Calculated properties

## wurtzite GaN, Ga-site Mg neighboring N-site As, charge 0, spin 1/2, about C3v symmetry, nucleus: Ga with 4 N at 1.93 to 2.00 Å, 4.88 Å from the atom with the most spin, mean of 3 alike
HSE results
C$_{Q}$(⁶⁹Ga): 11.8 MHz
quadrupolar asymmetry parameter η$_{Q}$: 0.54
Voronoi spin population of the atom: 0.004 electrons
integrated p spin density inside the atomic PAW sphere: 0.003 electrons
N$_{d}$↑ − N$_{d}$↓ in the atom's PAW sphere: 0.002 electrons